First-principles data

| formula | case | theory | remark | result |
|---|---|---|---|---|
| amorphous SiO2 surface bearing 4.1 OH groups per nm² | reaction O-H* + SiH2I2 → O-SiH2I* + HI (first ligand exchange), 1.45 nm² slab cell | rev-vdW-DF2//r²SCAN+rVV10 | r2SCAN+rVV10 missed its lab check on barriers; one patch of a glass that a learned potential made | barrier height referenced to the adsorbed state 0.93 eV; apparent barrier referenced to separated reactants 0.25 eV; backward barrier from the adsorbed products 0.84 eV; Ea,overall incl. desorption (largest energy increase from any state to a later one) 0.93 eV |
| F-terminated m-ZrO2(-111) (18.0 F nm⁻²) | ligand transfer F* + BCl3 → Cl* + BFCl2, which hands Cl to a top Zr atom (originally bonded to 5 F and 3 O; already with 2 Cl in place of as many F), lateral cell area of 1.33 nm² | RPBE//r²SCAN+rVV10 | r2SCAN+rVV10 missed its lab check on barriers; a surface atom is also pulled from its site; the starting surface has a lower form; the surface is metastable, as it has a lower form | E(TS) − E(adsorbed state) 0.45 eV; energy of the TS referenced to the separated reactants 0.82 eV; backward barrier from the adsorbed product state 1.19 eV; Ea,overall (largest rise from any state to a later one, incl. desorption) 0.82 eV |
| Si(001)-(2×1):H with one Sb atom immediately below the reaction site, which is itself not part of the H coverage | reaction Cl* + H* → HCl(g) (recombinative desorption) at the two atoms of one dimer (Si-Cl and Si-H), 2.36 nm² slab cell | HSE06-D3(BJ)//r²SCAN+rVV10 | r2SCAN+rVV10 missed its lab check on barriers | activation energy 2.00 eV; backward barrier from the adsorbed products 0.23 eV; Ea,overall incl. desorption (largest energy increase from any state to a later one) 2.00 eV |
| otherwise H-passivated Si(001)-2×1 surface | reaction SiH2Cl2(g) → SiHCl2* + H* (dissociative adsorption) at the two atoms of one dimer (bare Si and bare Si), 2.36 nm² slab cell | rev-vdW-DF2//r²SCAN+rVV10 | r2SCAN+rVV10 missed its lab check on barriers | barrier height referenced to the adsorbed state 0.17 eV; apparent barrier referenced to separated reactants -0.16 eV; ΔE‡_rev 2.11 eV; Ea,overall (largest energy increase from any state to a later one) 0.17 eV |
| a-Al2O3 with an OH site density of 7.2 sites/nm² | reaction O-H* + SiCl4 → O-SiCl3* + HCl, lateral cell area: 1.11 nm² | optB88-vdW//r²SCAN+rVV10 | r2SCAN+rVV10 missed its lab check on barriers; a higher saddle may lie on the way; includes a surface proton's move; one patch of a glass that a learned potential made; other bonds change too; the slab has a lower form | surface reaction barrier starting from the adsorbed state 0.17 eV |
| clean (100) surface of TiN | reaction Mo(cht)(CO)3 → Mo(cht)(CO)2* + CO* (Mo(cht)(CO)3 = tricarbonyl(cycloheptatriene)molybdenum) at a full inhibitor layer of butylphosphonic acid (bound by BuPO3H2 → PC4H10O3* + ½ H2; 5.6 per nm²), less one molecule per cell,, lateral cell area: 1.78 nm² | optB88-vdW//r²SCAN+rVV10 | not checked against measurements; a surface atom is drawn up, over an unknown barrier; from a constrained structure, not a true saddle; its electronic state is in doubt | surface reaction barrier starting from the adsorbed state 8.52 eV |
| Si0.5Ge0.5(100)-(2×1), with one H on each dimer atom | etch step (*GeH)(*Si)2SiF + HF(g) + H2O(g) → (*GeH)(*Si)SiF2 + *SiH + H2O(g) (HF breaking the Si-Si back bond, with H2O as the proton's relay), at the Si that starts bonded to F at 1.62, Si at 2.35, Si at 2.36 and Ge at 2.46 Å, whose 2.36 Å bond breaks, 1.22 nm² cell | HSE06-D3(BJ)//r²SCAN+rVV10 with a ωB97M-V cluster correction | r2SCAN+rVV10 missed its lab check on barriers; one random arrangement of the alloy | E_act (adsorbed reactants → TS) 1.28 eV; ΔE‡ measured from the separated reactants 0.46 eV; backward barrier from the surface-bound products 1.77 eV |
| bare Si(001)-2×1 surface with one Ga atom occupying the closest equivalent top-layer position that has no bond to the site | reaction AsH3(g) → AsH2* + H* (dissociative adsorption) at the two atoms of one dimer (bare Si and bare Si), 2.36 nm² slab cell | HSE06-D3(BJ)//r²SCAN+rVV10 | r2SCAN+rVV10 missed its lab check on barriers | barrier height referenced to the adsorbed state 0.60 eV; apparent barrier referenced to separated reactants -0.47 eV; ΔE‡_rev 2.12 eV |
| Ge(100)-(2×1), with one H on each dimer atom | reaction Ge-H* + BCl3 → Ge-Cl* + BHCl2, 1.28 nm² cell | rev-vdW-DF2//r²SCAN+rVV10 | r2SCAN+rVV10 missed its lab check on barriers | surface reaction barrier starting from the adsorbed state 0.36 eV; transition-state energy referenced to the reactants at infinite separation 0.07 eV |
| vitreous Al2SiO5 | reaction Al-O + H2O → Al-OH + H-O of one molecule with one Al-O bond, at a typical 1.81 Å bond making Al–O–Al angles of 110° and 115°, target Al bonded to 4 O, leaving O to 3 Al | r²SCAN+rVV10 | barely checked against measurements; a learned potential made the glass; other bonds change too; probably about 0.2 eV too low, to judge by coupled cluster on molecules; the search is unsure in glasses with a metal; includes the molecule's move from another atom, where it may react more easily; the attacked bond doesn't fully break | energy barrier relative to the most stable pre-reaction complex at the bond 2.12 eV |
| pristine Cu(111) | reaction CoCp2 → C10H9Co* + H* (by C-H scission; CoCp2 = bis(cyclopentadienyl)cobalt), lateral cell area: 0.88 nm² | r²SCAN+rVV10 | this method missed its lab check on barriers | surface reaction barrier starting from the adsorbed state 1.01 eV; transition-state energy referenced to the reactants at infinite separation -0.13 eV |
| pristine Ru(0001) | reaction aniline → C6H6N* + H* (by C-H scission), lateral cell area: 1.01 nm² | optB88-vdW//r²SCAN+rVV10 | r2SCAN+rVV10 missed its lab check on barriers | surface reaction barrier starting from the adsorbed state 0.97 eV; transition-state energy referenced to the reactants at infinite separation -1.78 eV |
| N-adatom-decorated GaN(0001)-(2×2) covered with H apart from the reacting site | reaction C2H5* + H* → C2H6(g) (recombinative desorption) at an adatom and the nearest rest atom (N-C2H5 and Ga-H), 1.05 nm² slab cell | r²SCAN+rVV10 | this method missed its lab check on barriers; the reference surface relaxed to a lower form | activation energy 3.76 eV; backward barrier from the adsorbed products 2.02 eV |
| pristine Co(0001) | reaction Ta(NMe2)5 → C10H29N5Ta* + H* (by C-H scission; Ta(NMe2)5 = pentakis(dimethylamido)tantalum), lateral cell area: 0.84 nm² | RPBE//r²SCAN+rVV10 | r2SCAN+rVV10 missed its lab check on barriers; crowded by its periodic images | surface reaction barrier starting from the adsorbed state 0.51 eV; transition-state energy referenced to the reactants at infinite separation 1.16 eV |
| β-phase Si3N4(0001) with surface group densities of 6.0 nm⁻² (NH2) and 6.0 nm⁻² (NH) | reaction N-H* + W(NtBu)2(NMe2)2 → N-W(NtBu)2(NMe2)* + HNMe2 (first ligand exchange), 1.50 nm² slab cell | HSE06-D3(BJ)//r²SCAN+rVV10 | r2SCAN+rVV10 missed its lab check on barriers | barrier height referenced to the adsorbed state 0.94 eV; apparent barrier referenced to separated reactants 0.03 eV; backward barrier from the adsorbed products 0.73 eV; Ea,overall incl. desorption (largest energy increase from any state to a later one) 0.94 eV |
| a-HfO2 with an OH site density of 6.7 sites/nm² | reaction C2H5O* + H2O → EtOH + OH* at a full inhibitor layer of ethanol (bound by EtOH + OH* → C2H5O* + H2O; 5.9 per nm²), lateral cell area: 1.19 nm² | rev-vdW-DF2//r²SCAN+rVV10 | r2SCAN+rVV10 missed its lab check on layers' densities and losses; one patch of a glass that a learned potential made; the reference surface relaxed to a lower form | surface reaction barrier starting from the adsorbed state 0.70 eV; transition-state energy referenced to the reactants at infinite separation -0.26 eV; ΔE_rxn (separated reactants → adsorbed products) -0.38 eV; reaction energy including product desorption, relative to the separated reactants 0.16 eV; gaseous product desorption energy 0.54 eV |
| W(110) with 3.5 Cl per nm² on its terrace | etch step *WOCl + *Cl → WOCl2(g) (the W is an adatom, and takes Cl from the terrace), 1.13 nm² cell | RPBE//r²SCAN+rVV10 | not checked against measurements | activation energy 0.86 eV; activation energy of the reverse reaction, measured from an intermediate 0.01 eV |
| (01-12)-oriented InF3 surface | ligand transfer F* + AlCl(CH3)2 → CH3* + AlFCl(CH3), which hands CH3 to a top In atom (originally bonded to 6 F), lateral cell area of 1.17 nm² | HSE06-D3(BJ)//r²SCAN+rVV10 | r2SCAN+rVV10 missed its lab check on barriers | E(TS) − E(adsorbed state) 0.43 eV; energy of the TS referenced to the separated reactants -1.74 eV; backward barrier from the adsorbed product state 0.27 eV; Ea,overall (largest rise from any state to a later one, incl. desorption) 1.76 eV |